Calculated properties

SrLaYF8 [C2] was studied in PET-MAD-S 1.6+D3(BJ) (machine-learned potential), where its ΔHf equals -4.44 eV/atom.

Within r²SCAN, Sn3C3Pb2 [R3m] is found to have a ΔHf of 0.76 eV/atom.

ordered Mg0.25Zn0.75S [P-43m] was studied in WC (remark: doubtful: it includes the strain energy of another functional's geometry), where its ΔHf equals -0.97 eV/atom.

Within GGA-PBEsol, TiCrC2 [R3m] is found to have a ΔHf of -0.46 eV/atom.

Within r2SCAN+rVV10, SnI2 [R-3m] is found to have a ΔHf of -0.78 eV/atom. Experimentally, SnI2 (C2/m) has a formation enthalpy of -143 kJ/mol (298 K).

Zr7TiC2N2 [Imm2] was studied in LAK (remark: doubtful: it includes the strain energy of another functional's geometry), where its ΔHf equals -0.97 eV/atom.

Within r²SCAN, V5RhAl2 [P-4m2] is found to have a ΔHf of -0.39 eV/atom.

Within MACE-MPA-0 (machine-learned potential), In3AlAsSb3 [Pm] is found to have a ΔHf of -0.15 eV/atom.

Within r²SCAN, In3Ga2Al2P7 [R3m] is found to have a ΔHf of -0.49 eV/atom.

Rb3LuCl6 [R-3] was studied in WC, where its ΔHf equals -2.32 eV/atom.

CaCdO2 [P3121] was studied in HSE, where its ΔHf equals -1.90 eV/atom.

Within r²SCAN, BaY2O2 [I4/mmm] is found to have a ΔHf of -2.52 eV/atom.

TaTiN2 [Pmma] was studied in GGA-PBEsol, where its ΔHf equals -1.36 eV/atom.

Within r²SCAN, HfV5C3N3 [P3m1] (remark: doubtful: two programs disagree under PBEsol) is found to have a ΔHf of -0.82 eV/atom.

AuPt2 [P-3m1] was studied in HSE (remark: doubtful: it includes the strain energy of another functional's geometry), where its ΔHf equals 0.03 eV/atom.

Cs2CdSnI6 [Fm-3m] was studied in r²SCAN, where its ΔHf equals -1.23 eV/atom.

ScLiS2 [P3m1] was studied in RPA@r2SCAN, where its ΔHf equals -2.06 eV/atom.

Within optB86b-vdW, CaLuGaSi [Amm2] is found to have a ΔHf of -0.60 eV/atom.

PtNiSi2 [Pmn21] was studied in r²SCAN, where its ΔHf equals -0.57 eV/atom.

KAgCdSeS [P-1] was studied in DFT-LDA (remark: doubtful: it includes the strain energy of another functional's geometry), where its ΔHf equals -0.63 eV/atom.

KNaLiAsS4 [I-4] was studied in GGA-PBEsol, where its ΔHf equals -0.85 eV/atom.

Within optB86b-vdW, BaPtSn3 [I4mm] is found to have a ΔHf of -0.73 eV/atom.

Within MS-PBEl, Zr2AuAg [Cmmm] is found to have a ΔHf of -0.35 eV/atom.

Sc4HfCu [P4/mmm] was studied in HSE (remark: doubtful: it includes the strain energy of another functional's geometry), where its ΔHf equals -0.06 eV/atom.

RbNaZnS2 [C2/c] was studied in r2SCAN+D3(BJ) (remark: doubtful: it includes the strain energy of another functional's geometry), where its ΔHf equals -1.27 eV/atom.

Within DFT-LDA, Pb2Sn2S3Se [R-3m] is found to have a ΔHf of -0.52 eV/atom.

Sc2TiN3 [P-3m1] was studied in r²SCAN, where its ΔHf equals -2.12 eV/atom.

Ca2CdO3 [P-3m1] was studied in MACE-MPA-0 (machine-learned potential), where its ΔHf equals -2.47 eV/atom.

Ti2Mo2Pt [I4/mmm] was studied in PET-OMat-S (machine-learned potential), where its ΔHf equals -0.52 eV/atom.

Within HSE, BaAgSn [P63/mmc] is found to have a ΔHf of -0.48 eV/atom.

Within HSE, Y3SnAs4 [Pm-3m] (remark: doubtful: it includes the strain energy of another functional's geometry) is found to have a ΔHf of -1.32 eV/atom.

Within HSE, Ba2AgCuAl6 [R-3m] is found to have a ΔHf of -0.16 eV/atom.